Computed values

1. AgRh3Ir2 (P3m1), uniaxially strained by +1.5% along [0001]: PBEsol+SOC DOS within ~0.2 eV of EF 1.282 states/eV per atom
2. Nb2Ta2C5 (Cm), biaxial ε∥ = +2.4%, (001) plane: optB88-vdW DOS within ~0.2 eV of EF 0.401 states/eV per atom
3. Cu3V (P6_3/mmc), in the unit cell of VPd3: LDA DOS within ~0.2 eV of EF 1.089 states/eV per atom, spin polarization near the Fermi level 31.69 %, maximum spin magnetic moment on a single atom 1.697 μB
4. ordered Ga0.5Al0.5Sb (P6_3mc): LDA (remark: doubtful) DOS within ~0.2 eV of EF 0.306 states/eV per atom
5. AgPd3Fe (Cmcm): HISS (remark: doubtful: it relaxed to a cell whose proportions differ from the given one's by over 8%) DOS within ~0.2 eV of EF 0.222 states/eV per atom, spin polarization near the Fermi level -4.62 %, maximum spin magnetic moment on a single atom 3.716 μB
6. Fe3Co5Pd2 (P3m1): TPSS DOS within ~0.2 eV of EF 1.079 states/eV per atom, spin polarization near the Fermi level -69.97 %, maximum spin magnetic moment on a single atom 2.737 μB
7. MnPtFe4 (Cmmm): HSE06 DOS within ~0.2 eV of EF 0.362 states/eV per atom, spin polarization near the Fermi level -35.56 %, maximum spin magnetic moment on a single atom 4.120 μB
8. Al2AgSe4 (P-42m), in the unit cell of AgAl2Te4: LDA DOS within ~0.2 eV of EF 0.806 states/eV per atom, polycrystalline shear modulus in the Voigt-Reuss-Hill approximation 13.52 GPa, polycrystalline Young's modulus (Hill) 30.58 GPa, single-crystal elastic constant C11 29.71 GPa, single-crystal elastic constant C12 10.36 GPa, single-crystal elastic constant C13 5.05 GPa
9. MoCr3Al2C2 (P3m1): r2SCAN DOS within ~0.2 eV of EF 0.678 states/eV per atom, polycrystalline shear modulus in the Voigt-Reuss-Hill approximation 143.0 GPa, polycrystalline Young's modulus (Hill) 348.1 GPa, single-crystal elastic constant C11 391.2 GPa, single-crystal elastic constant C12 96.74 GPa, single-crystal elastic constant C13 122.9 GPa
10. Ag6Au (R-3m), P = 2.5 GPa: PBEsol DOS within ~0.2 eV of EF 0.271 states/eV per atom
11. Ga2AgNiZn4 (P4/mmm): PBEsol DOS within ~0.2 eV of EF 0.349 states/eV per atom
12. NiAs-type ScTe (P63/mmc), -1.5% biaxial strain in the (10-10) plane: vdW-DF3-opt1 DOS within ~0.2 eV of EF 0.809 states/eV per atom, total energy per atom referenced to zero strain 4.519 meV per atom, average in-plane stress (tensile positive) -1.815 GPa
13. ordered InGaS0.5Te2.5 (Cm), biaxial ε∥ = +4.5%, (100) plane: PBEsol DOS within ~0.2 eV of EF 0.072 states/eV per atom, total energy per atom referenced to zero strain 21.20 meV per atom, average in-plane stress (tensile positive) 2.252 GPa
14. Cu2Ag2Co3 (Cm), P = 10 GPa: MVS DOS within ~0.2 eV of EF 0.703 states/eV per atom, spin polarization near the Fermi level -64.07 %, maximum spin magnetic moment on a single atom 1.896 μB
15. Ag2AuMg3 (P4/mmm): LDA DOS within ~0.2 eV of EF 0.294 states/eV per atom
16. FeMn3B3C (Pm): PBEsol DOS within ~0.2 eV of EF 0.522 states/eV per atom, spin polarization near the Fermi level -37.38 %, maximum spin magnetic moment on a single atom 1.638 μB
17. cadmium nitride (P-3m1): vdW-DF3-opt1 DOS within ~0.2 eV of EF 0.108 states/eV per atom
18. Ag7Pb (Fm-3m): N12-SX (remark: doubtful: the k-mesh, or the interpolation on it, may be too coarse) DOS within ~0.2 eV of EF 0.325 states/eV per atom
19. palladium (Fm-3m), biaxial ε∥ = -1.5%, (111) plane: vdW-DF3-opt1 DOS within ~0.2 eV of EF 2.205 states/eV per atom, average band velocity magnitude at EF 2.950 10⁵ m/s
20. HfTiVSe6 (Cm): r2SCAN+D3(BJ) DOS within ~0.2 eV of EF 0.387 states/eV per atom, spin polarization near the Fermi level 61.83 %, maximum spin magnetic moment on a single atom 1.477 μB
21. SnZn2Ni3 (P-3m1), +2.4% shear, axes [11-20] and [0001]: PBEsol DOS within ~0.2 eV of EF 0.500 states/eV per atom, total energy per atom referenced to zero strain 0.847 meV per atom, shear stress 0.877 GPa
22. Ti3W5 (Im-3m): r2SCAN DOS within ~0.2 eV of EF 1.268 states/eV per atom
23. fluorite-type platinum dialuminide (Fm-3m), uniaxially strained by -1% along [111]: HSE06 DOS within ~0.2 eV of EF 0.322 states/eV per atom, average band velocity magnitude at EF 12.18 10⁵ m/s, total energy per atom referenced to zero strain 0.817 meV per atom, uniaxial stress (tension positive) -0.727 GPa
24. Ba2InBi5 (I4mm), -3.6% uniaxial strain along [110], other dimensions held: PBEsol DOS within ~0.2 eV of EF 0.565 states/eV per atom, total energy per atom referenced to zero strain 8.188 meV per atom, uniaxial stress (tension positive) -2.365 GPa
25. Ni4V3 (I4/mmm): PBEsol DOS within ~0.2 eV of EF 0.937 states/eV per atom
26. WRu3IrSi5 (P4mm): PBEsol DOS within ~0.2 eV of EF 0.447 states/eV per atom
27. SnTa3 (Pm-3n): vdW-DF3-opt1 DOS within ~0.2 eV of EF 1.186 states/eV per atom
28. rock-salt YTe (Fm-3m): PBEsol DOS within ~0.2 eV of EF 0.569 states/eV per atom, average band velocity magnitude at EF 7.877 10⁵ m/s, polycrystalline shear modulus in the Voigt-Reuss-Hill approximation 25.06 GPa, polycrystalline Young's modulus (Hill) 67.05 GPa, single-crystal elastic constant C11 178.3 GPa, single-crystal elastic constant C12 14.24 GPa
29. RhTa (Pm-3m): LAK DOS within ~0.2 eV of EF 1.356 states/eV per atom, average band velocity magnitude at EF 4.400 10⁵ m/s
30. MgMnSi (P4/nmm): PBEsol DOS within ~0.2 eV of EF 0.520 states/eV per atom, spin polarization near the Fermi level -7.12 %, polycrystalline shear modulus in the Voigt-Reuss-Hill approximation 56.71 GPa, polycrystalline Young's modulus (Hill) 143.5 GPa, single-crystal elastic constant C11 163.7 GPa, single-crystal elastic constant C12 90.84 GPa
31. silver antimony telluride (Cmmm), in the unit cell of AuSbTe2: vdW-DF3-opt1 DOS within ~0.2 eV of EF 0.421 states/eV per atom
32. ZrTaRu2 (P4/mmm): LDA DOS within ~0.2 eV of EF 0.820 states/eV per atom, average band velocity magnitude at EF 3.421 10⁵ m/s